Computed values

Formula  Space group  Case  Method  Remark  Result
Na<sub>6</sub>OTe<sub>2</sub>(10-10) surface  P-3m1, No. 164  film thickness 5.9 Å  MACE-MPA-0 (machine-learned potential)  -  surface energy 0.38 J/m²
Pd<sub>9</sub>ZnBi<sub>2</sub>  P4/mmm, No. 123  substitutional Cd impurity at the Pd site (CdPd) (site 4 of 4), doped with 11.1% cadmium  r²SCAN-L  -  density of states within about 0.4 eV of the Fermi level 0.471 states/eV per atom
K2LiGaP2  Ibam, orthorhombic  -  GGA-PBEsol  doubtful  hole mass (harmonic mean over directions) 0.816 m_e
Mg<sub>4</sub>Ta<sub>3</sub>TiN<sub>8</sub>  R-3m, No. 166  neutral Ti on the Mg site (TiMg) (site 1 of 2), pure-element reservoirs, 32-atom supercell  PET-MAD-S 1.6 (machine-learned potential)  -  formation energy -0.94 eV
CsVSe<sub>2</sub>(001) surface  C2/c, No. 15  film thickness 5.3 Å  HSE  -  computed band gap 1.63 eV
HfZr<sub>2</sub>SnSe<sub>8</sub>  P-3m1, No. 164  substitutional vanadium impurity at the Hf site, 1 out of 4  r²SCAN  -  largest spin moment on one atom 1.611 μB
CoNi<sub>2</sub>Ga<sub>6</sub>  P-3m1, No. 164  substitutional Li impurity at the Ni site (LiNi), 1 out of 8  GGA-PBEsol  doubtful  substitution energy 1.06 eV
CrIr<sub>8</sub>  I4/mmm, No. 139  -  GGA-PBEsol  -  density of states within about 0.4 eV of the Fermi level 0.846 states/eV per atom
TaO<sub>2</sub>(001) surface  P2<sub>1</sub>/c, No. 14  film thickness 7.6 Å  r²SCAN  -  work function 4.38 eV
BaIrO<sub>3</sub>  C2/c, No. 15  substitutional Br impurity at the O site (BrO) (site 5 of 5), 1 out of 18  optPBE-vdW  doubtful: it includes the strain energy of another functional's geometry  substitution energy 2.69 eV
Zr<sub>4</sub>CoGa(101) surface  P4/mcc, No. 124  film thickness 8.3 Å  r²SCAN+SOC  doubtful: it includes the strain energy of another functional's geometry  surface energy 1.78 J/m²
ordered In<sub>0.2</sub>Al<sub>0.8</sub>As<sub>0.8</sub>Sb<sub>0.2</sub>  R3m, No. 160  neutral As on the Sb site (AsSb), pure-element reservoirs, 40-atom supercell  r²SCAN  -  formation energy -0.86 eV
ZrMoN<sub>2</sub>  R-3, No. 148  neutral Mo vacancy defect (VMo) (site 2 of 2), 48-atom simulation cell  HSE03  doubtful: a reported test of magnetic order or of stability may not show what is said of it  density of states within about 0.4 eV of the Fermi level 0.263 states/eV per atom
Nb<sub>2</sub>AlC MAX phase  P6<sub>3</sub>/mmc, No. 194  substitutional Mg impurity at the Al site (MgAl), 1 out of 8  HISS  -  density of states within about 0.4 eV of the Fermi level 0.285 states/eV per atom
TiRuRhZn  -  thin film exposing the (110) face, ~9 Å thick, outermost Rh replaced by Ag  HSE  -  work function 4.69 eV
ordered TiP<sub>0.5</sub>Sb<sub>0.5</sub>  P6<sub>3</sub>/mmc, No. 194  substitutional Ge impurity at the Sb site (GeSb), 1 out of 8  GGA-PBEsol  -  substitution energy 0.43 eV
MnPd<sub>4</sub>Cu<sub>4</sub>(110) surface  I4/mmm, No. 139  film thickness 11.1 Å  r²SCAN  -  net magnetic moment 0.51 μB per atom
SmMnSi  P4/nmm, No. 129  -  PBEsol+U  -  net magnetic moment 2.73 μB per atom
Ga<sub>4</sub>B<sub>4</sub>P<sub>5</sub>TeSb<sub>2</sub>  P1, No. 1  dopants on mutually distant sites  HSE  doubtful: it includes the strain energy of another functional's geometry  interaction energy of the pair (negative for attraction) 0.017 eV
Ti<sub>2</sub>Al  Pnma, No. 62  -  PET-OMat-S (machine-learned potential)  -  volume 16.7 Å³ per atom
Li<sub>2</sub>BeGeSe<sub>4</sub>  I-4, No. 82  -  GGA-PBEsol  -  density 3.984 g/cm³; mean distance to the nearest neighbour 2.324 Å; lattice constant a 5.836 Å; lattice constant c 10.07 Å; mean distance from Li to its 4 nearest neighbours 2.546 Å
Pd2PtGe2  Cmc21  (100) surface, 3.8 Å film  HSE  -  work function 4.76 eV
Ta<sub>5</sub>Mo(10-10) surface  P-3m1, No. 164  film thickness 4.0 Å  r²SCAN  -  surface energy 3.00 J/m²
CaMnF<sub>6</sub>  C2/m, No. 12  -  vdW-DF-cx  -  largest spin moment on one atom 2.583 μB